Relaxed structures from a DFT study of Zr at the Σ9 (111)/(-1-15)[1-10] asymmetric tilt grain boundary in fcc Cu

They can include metastable forms and reference structures, such as a clean host or a free molecule. Learned potentials proposed many of the starting structures, and made any amorphous part.

A slab (Cu215Zr), relaxed in r2SCAN with the first 36 atoms held:
216
Lattice="7.5851 0 0 0 13.1378 0 0 0 36.36" pbc="T T F"
Cu 0.634 2.524 16.839
Cu 3.162 2.524 16.839
Cu 5.69 2.524 16.839
Cu 1.898 9.424 17.022
Cu 4.426 9.424 17.022
Cu 6.955 9.424 17.022
Cu 0.634 4.901 17.358
Cu 3.162 4.901 17.358
Cu 5.69 4.901 17.358
Cu 0.634 11.555 17.568
Cu 3.162 11.555 17.568
Cu 5.69 11.555 17.568
Cu 1.898 0.599 17.704
Cu 4.426 0.599 17.704
Cu 6.955 0.599 17.704
Cu 0.634 7.413 17.713
Cu 3.162 7.413 17.713
Cu 5.69 7.413 17.713
Cu 1.898 3.541 19.184
Cu 4.426 3.541 19.184
Cu 6.955 3.541 19.184
Cu 0.634 10.026 19.457
Cu 3.162 10.026 19.457
Cu 5.69 10.026 19.457
Cu 0.634 1.389 19.61
Cu 3.162 1.389 19.61
Cu 5.69 1.389 19.61
Cu 0.634 5.734 19.612
Cu 3.162 5.734 19.612
Cu 5.69 5.734 19.612
Cu 1.898 12.249 19.642
Cu 4.426 12.249 19.642
Cu 6.955 12.249 19.642
Cu 1.898 7.91 19.709
Cu 4.426 7.91 19.709
Cu 6.955 7.91 19.709
Cu 0.637 5.652 6.499
Cu 3.202 5.652 6.497
Cu 5.713 5.693 6.516
Zr 1.922 8.047 6.519
Cu 1.92 11.89 6.482
Cu 4.449 11.939 6.468
Cu 6.977 11.939 6.469
Cu 4.512 7.921 6.78
Cu 6.916 7.92 6.783
Cu 1.92 1.247 7.041
Cu 4.451 1.259 7.048
Cu 6.975 1.259 7.047
Cu 4.458 3.739 7.628
Cu 6.959 3.74 7.63
Cu 1.918 3.758 7.614
Cu 0.615 10.129 7.603
Cu 3.223 10.132 7.603
Cu 5.712 10.072 7.55
Cu 0.653 12.71 8.398
Cu 3.183 12.71 8.398
Cu 5.71 12.694 8.39
Cu 1.918 6.172 8.524
Cu 4.44 6.154 8.528
Cu 6.981 6.155 8.529
Cu 0.653 2.048 9.018
Cu 3.179 2.045 9.018
Cu 5.709 2.03 9.036
Cu 1.917 8.554 9.135
Cu 4.438 8.557 9.133
Cu 6.98 8.559 9.135
Cu 1.914 10.964 9.701
Cu 4.452 10.971 9.709
Cu 6.962 10.972 9.709
Cu 0.65 4.412 9.773
Cu 3.178 4.412 9.774
Cu 5.706 4.421 9.774
Cu 1.914 0.303 10.435
Cu 4.442 0.302 10.436
Cu 6.973 0.301 10.436
Cu 0.651 6.883 10.558
Cu 3.178 6.883 10.558
Cu 5.707 6.89 10.553
Cu 1.911 2.711 11.119
Cu 4.441 2.713 11.121
Cu 6.966 2.713 11.121
Cu 0.644 9.296 11.186
Cu 3.178 9.296 11.186
Cu 5.703 9.293 11.176
Cu 1.908 5.145 11.827
Cu 4.436 5.152 11.827
Cu 6.967 5.153 11.828
Cu 0.644 11.703 11.76
Cu 3.171 11.703 11.761
Cu 5.7 11.707 11.769
Cu 0.642 1.034 12.514
Cu 3.173 1.033 12.513
Cu 5.7 1.029 12.517
Cu 1.908 7.62 12.64
Cu 4.436 7.619 12.646
Cu 6.965 7.619 12.645
Cu 0.642 3.455 13.188
Cu 3.171 3.455 13.187
Cu 5.699 3.456 13.185
Cu 1.903 10.008 13.234
Cu 4.435 10.008 13.235
Cu 6.958 10.009 13.235
Cu 1.903 12.434 13.777
Cu 4.428 12.431 13.78
Cu 6.962 12.432 13.781
Cu 0.641 5.859 13.87
Cu 3.167 5.859 13.869
Cu 5.697 5.858 13.87
Cu 1.906 1.813 14.598
Cu 4.434 1.813 14.598
Cu 6.961 1.813 14.599
Cu 0.64 8.381 14.801
Cu 3.168 8.382 14.802
Cu 5.697 8.381 14.801
Cu 1.901 4.144 15.294
Cu 4.429 4.143 15.293
Cu 6.958 4.143 15.294
Cu 0.632 10.783 15.258
Cu 3.159 10.783 15.259
Cu 5.688 10.784 15.262
Cu 0.639 0.059 15.728
Cu 3.167 0.058 15.729
Cu 5.695 0.057 15.728
Cu 1.901 6.536 15.861
Cu 4.428 6.534 15.862
Cu 6.957 6.534 15.863
Cu 0.639 2.891 21.512
Cu 3.167 2.891 21.511
Cu 5.696 2.891 21.511
Cu 1.903 0.658 21.645
Cu 4.431 0.657 21.645
Cu 6.96 0.657 21.645
Cu 1.903 5.021 21.62
Cu 4.431 5.02 21.62
Cu 6.96 5.02 21.62
Cu 1.904 9.424 21.642
Cu 4.433 9.424 21.643
Cu 6.961 9.425 21.642
Cu 0.639 7.205 21.715
Cu 3.167 7.205 21.715
Cu 5.695 7.205 21.714
Cu 0.639 11.578 21.662
Cu 3.168 11.578 21.662
Cu 5.696 11.578 21.662
Cu 1.912 2.142 23.638
Cu 4.44 2.142 23.637
Cu 6.969 2.142 23.637
Cu 0.647 4.308 23.67
Cu 3.175 4.308 23.67
Cu 5.703 4.308 23.671
Cu 1.91 6.487 23.737
Cu 4.439 6.487 23.737
Cu 6.967 6.487 23.738
Cu 0.647 8.692 23.722
Cu 3.176 8.692 23.722
Cu 5.704 8.692 23.722
Cu 1.911 10.877 23.721
Cu 4.439 10.877 23.722
Cu 6.967 10.877 23.721
Cu 0.647 13.072 23.698
Cu 3.175 13.071 23.698
Cu 5.703 13.071 23.697
Cu 0.647 1.404 25.727
Cu 3.176 1.404 25.727
Cu 5.704 1.404 25.726
Cu 1.911 3.586 25.738
Cu 4.439 3.586 25.738
Cu 6.968 3.586 25.738
Cu 0.647 5.765 25.78
Cu 3.175 5.765 25.78
Cu 5.704 5.764 25.781
Cu 1.911 7.959 25.785
Cu 4.44 7.959 25.785
Cu 6.968 7.959 25.785
Cu 0.646 10.152 25.782
Cu 3.175 10.151 25.782
Cu 5.703 10.151 25.783
Cu 1.911 12.346 25.767
Cu 4.439 12.346 25.767
Cu 6.967 12.346 25.767
Cu 1.921 0.679 27.8
Cu 4.45 0.679 27.8
Cu 6.978 0.679 27.8
Cu 0.656 2.863 27.798
Cu 3.184 2.863 27.798
Cu 5.713 2.863 27.798
Cu 1.92 5.045 27.827
Cu 4.449 5.045 27.827
Cu 6.977 5.045 27.827
Cu 0.657 7.236 27.84
Cu 3.185 7.236 27.84
Cu 5.713 7.236 27.84
Cu 1.92 9.428 27.839
Cu 4.448 9.428 27.839
Cu 6.977 9.428 27.839
Cu 0.656 11.621 27.826
Cu 3.185 11.621 27.826
Cu 5.713 11.621 27.826
Cu 1.925 2.136 29.845
Cu 4.453 2.136 29.845
Cu 6.982 2.136 29.845
Cu 0.66 4.318 29.862
Cu 3.188 4.318 29.862
Cu 5.717 4.318 29.862
Cu 1.925 6.508 29.878
Cu 4.453 6.508 29.878
Cu 6.981 6.508 29.878
Cu 0.66 8.701 29.881
Cu 3.188 8.701 29.88
Cu 5.717 8.701 29.881
Cu 1.925 10.896 29.871
Cu 4.453 10.895 29.871
Cu 6.981 10.896 29.871
Cu 0.661 13.088 29.851
Cu 3.19 13.088 29.851
Cu 5.718 13.088 29.851

A slab (Cu215Zr), relaxed in r2SCAN with the first 36 atoms held:
216
Lattice="7.5851 0 0 0 13.1378 0 0 0 36.36" pbc="T T F"
Cu 0.634 2.524 16.839
Cu 3.162 2.524 16.839
Cu 5.69 2.524 16.839
Cu 1.898 9.424 17.022
Cu 4.426 9.424 17.022
Cu 6.955 9.424 17.022
Cu 0.634 4.901 17.358
Cu 3.162 4.901 17.358
Cu 5.69 4.901 17.358
Cu 0.634 11.555 17.568
Cu 3.162 11.555 17.568
Cu 5.69 11.555 17.568
Cu 1.898 0.599 17.704
Cu 4.426 0.599 17.704
Cu 6.955 0.599 17.704
Cu 0.634 7.413 17.713
Cu 3.162 7.413 17.713
Cu 5.69 7.413 17.713
Cu 1.898 3.541 19.184
Cu 4.426 3.541 19.184
Cu 6.955 3.541 19.184
Cu 0.634 10.026 19.457
Cu 3.162 10.026 19.457
Cu 5.69 10.026 19.457
Cu 0.634 1.389 19.61
Cu 3.162 1.389 19.61
Cu 5.69 1.389 19.61
Cu 0.634 5.734 19.612
Cu 3.162 5.734 19.612
Cu 5.69 5.734 19.612
Cu 1.898 12.249 19.642
Cu 4.426 12.249 19.642
Cu 6.955 12.249 19.642
Cu 1.898 7.91 19.709
Cu 4.426 7.91 19.709
Cu 6.955 7.91 19.709
Cu 0.655 5.736 6.528
Cu 3.174 5.738 6.528
Cu 5.707 5.717 6.532
Cu 1.915 11.782 6.46
Cu 4.416 11.945 6.463
Cu 7.001 11.947 6.463
Zr 1.912 1.36 6.654
Cu 4.446 7.931 6.801
Cu 6.965 7.931 6.803
Cu 1.913 7.958 6.799
Cu 4.509 1.244 7.065
Cu 6.901 1.245 7.065
Cu 4.427 3.739 7.562
Cu 6.985 3.738 7.56
Cu 0.631 10.041 7.586
Cu 3.204 10.04 7.583
Cu 5.709 10.076 7.564
Cu 1.915 3.865 7.655
Cu 5.706 12.645 8.409
Cu 0.659 12.709 8.383
Cu 3.167 12.708 8.381
Cu 4.443 6.155 8.538
Cu 6.971 6.154 8.538
Cu 1.914 6.211 8.552
Cu 0.657 2.05 8.999
Cu 3.168 2.051 8.999
Cu 5.705 2.053 9.056
Cu 4.455 8.547 9.155
Cu 6.969 8.548 9.156
Cu 1.92 8.578 9.159
Cu 4.438 10.947 9.7
Cu 6.972 10.948 9.7
Cu 1.912 10.972 9.684
Cu 0.643 4.427 9.784
Cu 3.182 4.427 9.784
Cu 5.705 4.414 9.759
Cu 1.91 0.31 10.413
Cu 4.438 0.305 10.419
Cu 6.967 0.304 10.42
Cu 0.649 6.888 10.575
Cu 3.181 6.889 10.575
Cu 5.708 6.88 10.572
Cu 1.909 2.719 11.112
Cu 4.438 2.721 11.13
Cu 6.965 2.72 11.13
Cu 0.649 9.296 11.188
Cu 3.177 9.296 11.188
Cu 5.705 9.287 11.194
Cu 3.167 11.708 11.749
Cu 5.698 11.707 11.748
Cu 4.439 5.15 11.836
Cu 6.962 5.149 11.836
Cu 1.908 5.151 11.838
Cu 0.643 11.708 11.75
Cu 0.642 1.03 12.499
Cu 3.168 1.03 12.499
Cu 5.698 1.032 12.506
Cu 1.91 7.623 12.66
Cu 4.438 7.62 12.661
Cu 6.968 7.621 12.661
Cu 0.642 3.453 13.186
Cu 3.168 3.452 13.185
Cu 5.698 3.457 13.199
Cu 1.905 10.014 13.236
Cu 4.433 10.013 13.236
Cu 6.962 10.014 13.236
Cu 1.901 12.437 13.774
Cu 4.43 12.434 13.774
Cu 6.958 12.434 13.774
Cu 0.641 5.856 13.876
Cu 3.168 5.856 13.875
Cu 5.697 5.858 13.874
Cu 1.903 1.81 14.592
Cu 4.431 1.809 14.59
Cu 6.961 1.809 14.59
Cu 0.641 8.386 14.812
Cu 3.169 8.386 14.811
Cu 5.698 8.386 14.813
Cu 1.901 4.14 15.295
Cu 4.426 4.141 15.296
Cu 6.96 4.14 15.296
Cu 0.633 10.787 15.259
Cu 3.159 10.787 15.259
Cu 5.689 10.786 15.26
Cu 0.637 0.06 15.727
Cu 3.165 0.06 15.726
Cu 5.694 0.059 15.727
Cu 1.901 6.535 15.864
Cu 4.429 6.534 15.864
Cu 6.958 6.534 15.864
Cu 0.639 2.891 21.511
Cu 3.168 2.891 21.511
Cu 5.696 2.891 21.512
Cu 1.903 0.657 21.645
Cu 4.432 0.658 21.645
Cu 6.96 0.658 21.645
Cu 1.903 5.021 21.619
Cu 4.431 5.021 21.62
Cu 6.96 5.021 21.62
Cu 1.904 9.425 21.643
Cu 4.432 9.425 21.642
Cu 6.961 9.425 21.642
Cu 0.638 7.205 21.716
Cu 3.167 7.205 21.715
Cu 5.695 7.205 21.715
Cu 0.639 11.578 21.663
Cu 3.168 11.578 21.662
Cu 5.696 11.578 21.662
Cu 1.913 2.143 23.637
Cu 4.441 2.143 23.637
Cu 6.969 2.143 23.637
Cu 0.647 4.309 23.67
Cu 3.175 4.309 23.67
Cu 5.703 4.309 23.671
Cu 1.91 6.487 23.738
Cu 4.439 6.488 23.738
Cu 6.967 6.488 23.738
Cu 0.647 8.693 23.722
Cu 3.176 8.693 23.722
Cu 5.704 8.693 23.721
Cu 1.911 10.877 23.722
Cu 4.439 10.878 23.722
Cu 6.968 10.878 23.722
Cu 0.647 13.072 23.698
Cu 3.176 13.072 23.698
Cu 5.704 13.072 23.698
Cu 0.647 1.405 25.727
Cu 3.176 1.405 25.727
Cu 5.704 1.405 25.727
Cu 1.911 3.587 25.738
Cu 4.44 3.587 25.738
Cu 6.968 3.587 25.738
Cu 0.647 5.765 25.781
Cu 3.176 5.765 25.781
Cu 5.704 5.766 25.781
Cu 1.912 7.96 25.785
Cu 4.44 7.96 25.786
Cu 6.968 7.96 25.786
Cu 0.647 10.152 25.783
Cu 3.175 10.152 25.783
Cu 5.703 10.152 25.783
Cu 1.911 12.347 25.767
Cu 4.439 12.347 25.768
Cu 6.967 12.347 25.767
Cu 1.921 0.68 27.8
Cu 4.45 0.68 27.8
Cu 6.978 0.68 27.8
Cu 0.656 2.864 27.798
Cu 3.184 2.864 27.798
Cu 5.713 2.865 27.798
Cu 1.92 5.047 27.828
Cu 4.449 5.047 27.827
Cu 6.977 5.047 27.827
Cu 0.657 7.237 27.84
Cu 3.185 7.237 27.84
Cu 5.714 7.237 27.841
Cu 1.92 9.429 27.839
Cu 4.449 9.429 27.84
Cu 6.977 9.429 27.84
Cu 0.656 11.622 27.826
Cu 3.185 11.622 27.826
Cu 5.713 11.622 27.826
Cu 1.925 2.137 29.845
Cu 4.453 2.137 29.845
Cu 6.981 2.137 29.845
Cu 0.66 4.319 29.863
Cu 3.188 4.319 29.863
Cu 5.717 4.319 29.862
Cu 1.925 6.509 29.879
Cu 4.453 6.509 29.879
Cu 6.982 6.509 29.879
Cu 0.66 8.702 29.881
Cu 3.188 8.702 29.881
Cu 5.717 8.702 29.882
Cu 1.925 10.897 29.872
Cu 4.453 10.897 29.872
Cu 6.981 10.897 29.872
Cu 0.661 13.09 29.85
Cu 3.189 13.09 29.85
Cu 5.718 13.09 29.851

A slab (Cu215Zr), relaxed in r2SCAN with the first 36 atoms held:
216
Lattice="7.5851 0 0 0 13.1378 0 0 0 36.36" pbc="T T F"
Cu 0.634 2.524 16.839
Cu 3.162 2.524 16.839
Cu 5.69 2.524 16.839
Cu 1.898 9.424 17.022
Cu 4.426 9.424 17.022
Cu 6.955 9.424 17.022
Cu 0.634 4.901 17.358
Cu 3.162 4.901 17.358
Cu 5.69 4.901 17.358
Cu 0.634 11.555 17.568
Cu 3.162 11.555 17.568
Cu 5.69 11.555 17.568
Cu 1.898 0.599 17.704
Cu 4.426 0.599 17.704
Cu 6.955 0.599 17.704
Cu 0.634 7.413 17.713
Cu 3.162 7.413 17.713
Cu 5.69 7.413 17.713
Cu 1.898 3.541 19.184
Cu 4.426 3.541 19.184
Cu 6.955 3.541 19.184
Cu 0.634 10.026 19.457
Cu 3.162 10.026 19.457
Cu 5.69 10.026 19.457
Cu 0.634 1.389 19.61
Cu 3.162 1.389 19.61
Cu 5.69 1.389 19.61
Cu 0.634 5.734 19.612
Cu 3.162 5.734 19.612
Cu 5.69 5.734 19.612
Cu 1.898 12.249 19.642
Cu 4.426 12.249 19.642
Cu 6.955 12.249 19.642
Cu 1.898 7.91 19.709
Cu 4.426 7.91 19.709
Cu 6.955 7.91 19.709
Cu 0.651 5.727 6.537
Cu 3.18 5.727 6.537
Cu 5.708 5.727 6.537
Cu 1.917 11.898 6.501
Cu 4.446 11.898 6.501
Cu 6.974 11.898 6.501
Cu 1.913 7.931 6.806
Cu 4.442 7.931 6.806
Cu 6.97 7.931 6.806
Cu 1.919 1.252 7.048
Cu 4.447 1.252 7.047
Cu 6.975 1.252 7.047
Cu 1.914 3.77 7.613
Cu 4.442 3.77 7.613
Cu 6.971 3.77 7.613
Cu 0.653 10.05 7.574
Cu 3.182 10.05 7.574
Cu 5.71 10.05 7.574
Cu 0.652 12.704 8.398
Cu 3.181 12.704 8.398
Cu 5.709 12.704 8.398
Cu 1.916 6.164 8.546
Cu 4.444 6.164 8.546
Cu 6.972 6.164 8.546
Cu 0.651 2.05 9.014
Cu 3.18 2.051 9.014
Cu 5.708 2.051 9.014
Cu 1.918 8.555 9.154
Cu 4.446 8.555 9.154
Cu 6.974 8.555 9.154
Cu 1.914 10.964 9.688
Cu 4.442 10.964 9.688
Cu 6.97 10.964 9.688
Cu 0.648 4.417 9.777
Cu 3.177 4.418 9.777
Cu 5.705 4.418 9.777
Cu 1.913 0.306 10.431
Cu 4.441 0.306 10.431
Cu 6.969 0.306 10.43
Cu 0.649 6.886 10.575
Cu 3.178 6.886 10.575
Cu 5.706 6.886 10.575
Cu 1.91 2.713 11.117
Cu 4.438 2.713 11.117
Cu 6.966 2.713 11.117
Cu 0.647 9.298 11.183
Cu 3.175 9.298 11.184
Cu 5.704 9.298 11.184
Cu 1.908 5.148 11.834
Cu 4.436 5.148 11.834
Cu 6.964 5.148 11.834
Cu 0.643 11.706 11.753
Cu 3.171 11.706 11.753
Cu 5.699 11.706 11.753
Cu 0.642 1.031 12.51
Cu 3.171 1.031 12.511
Cu 5.699 1.031 12.511
Cu 1.908 7.621 12.657
Cu 4.437 7.622 12.658
Cu 6.965 7.621 12.657
Cu 0.641 3.452 13.185
Cu 3.169 3.452 13.186
Cu 5.697 3.452 13.186
Cu 1.904 10.011 13.233
Cu 4.432 10.011 13.233
Cu 6.961 10.011 13.233
Cu 1.901 12.432 13.775
Cu 4.43 12.433 13.775
Cu 6.959 12.432 13.775
Cu 0.639 5.856 13.872
Cu 3.168 5.856 13.872
Cu 5.696 5.856 13.872
Cu 1.903 1.812 14.595
Cu 4.432 1.812 14.596
Cu 6.961 1.812 14.596
Cu 0.64 8.385 14.808
Cu 3.168 8.385 14.81
Cu 5.697 8.385 14.81
Cu 1.901 4.141 15.294
Cu 4.43 4.142 15.294
Cu 6.958 4.141 15.294
Cu 0.632 10.785 15.259
Cu 3.16 10.786 15.259
Cu 5.689 10.786 15.258
Cu 0.638 0.058 15.726
Cu 3.166 0.059 15.726
Cu 5.694 0.059 15.726
Cu 1.901 6.534 15.862
Cu 4.429 6.534 15.862
Cu 6.957 6.534 15.862
Cu 0.638 2.893 21.509
Cu 3.166 2.894 21.509
Cu 5.696 2.894 21.508
Cu 1.902 0.659 21.644
Cu 4.43 0.657 21.642
Cu 6.96 0.659 21.643
Cu 1.902 5.024 21.622
Cu 4.431 5.021 21.619
Cu 6.96 5.024 21.622
Cu 1.903 9.424 21.644
Cu 4.432 9.424 21.643
Cu 6.96 9.424 21.643
Cu 0.638 7.207 21.719
Cu 3.166 7.205 21.717
Cu 5.695 7.205 21.716
Cu 0.639 11.579 21.663
Cu 3.165 11.577 21.66
Cu 5.698 11.577 21.661
Cu 1.913 2.146 23.634
Cu 4.441 2.146 23.631
Cu 6.969 2.147 23.633
Cu 0.647 4.312 23.669
Cu 3.175 4.313 23.669
Cu 5.704 4.313 23.669
Cu 1.91 6.492 23.743
Cu 4.439 6.489 23.739
Cu 6.967 6.491 23.744
Cu 0.647 8.694 23.73
Cu 3.176 8.693 23.725
Cu 5.704 8.693 23.725
Cu 1.909 10.878 23.723
Cu 4.44 10.88 23.714
Cu 6.971 10.878 23.722
Cu 0.647 13.076 23.696
Cu 3.174 13.073 23.694
Cu 5.705 13.074 23.693
Cu 0.646 1.408 25.724
Cu 3.174 1.408 25.721
Cu 5.704 1.409 25.721
Cu 1.911 3.589 25.734
Cu 4.439 3.593 25.733
Cu 6.967 3.589 25.734
Cu 0.647 5.773 25.784
Cu 3.175 5.771 25.787
Cu 5.703 5.771 25.787
Cu 1.909 7.964 25.796
Cu 4.439 7.962 25.788
Cu 6.968 7.964 25.796
Cu 0.646 10.151 25.794
Cu 3.171 10.155 25.776
Cu 5.707 10.156 25.776
Cu 1.909 12.348 25.764
Cu 6.969 12.348 25.765
Cu 4.439 12.351 25.754
Cu 1.916 0.677 27.796
Cu 4.446 0.684 27.794
Cu 6.976 0.678 27.795
Cu 0.653 2.861 27.794
Cu 3.181 2.864 27.791
Cu 5.71 2.865 27.792
Cu 1.916 5.039 27.817
Cu 6.976 5.039 27.818
Cu 4.446 5.053 27.834
Cu 3.184 7.243 27.848
Cu 5.71 7.243 27.849
Cu 4.446 9.444 27.816
Cu 0.654 11.621 27.827
Cu 3.188 11.63 27.812
Cu 5.703 11.629 27.811
Cu 0.655 7.252 27.882
Cu 1.908 9.428 27.88
Cu 6.983 9.428 27.881
Cu 1.921 2.14 29.841
Cu 4.45 2.139 29.846
Cu 6.98 2.14 29.841
Cu 3.2 13.125 29.849
Cu 0.657 4.307 29.866
Cu 3.198 4.288 29.866
Cu 5.702 4.287 29.865
Cu 1.964 6.437 29.887
Cu 6.936 6.436 29.889
Cu 4.45 6.492 29.915
Cu 3.235 8.698 29.891
Cu 5.662 8.697 29.891
Cu 4.451 10.912 29.879
Cu 1.957 10.98 29.881
Cu 6.944 10.98 29.88
Cu 0.658 13.111 29.861
Cu 5.702 13.126 29.851
Zr 0.656 8.706 30.319
